formula & symmetry & system & functional & remark & result \\
\hline
Ba2CuS3 & P-6 & - & DFT-r2SCAN & - & formation energy per atom -1.32 eV atom⁻¹ \\
rock-salt titanium nitride & Fm-3m & [001] axis strained uniaxially by -3% & DFT-r2SCAN & without LO-TO splitting & highest Γ-point phonon frequency 614 1/cm \\
elpasolite CLLC & - & under +0.75% shear between [001] and [110] & vdW-DF-cx & - & strain energy 0.060 meV/atom; tangential stress 0.086 GPa \\
Zn2SSe & R3m & - & PBEsol+U & - & calculated minimum direct energy gap 1.770 eV \\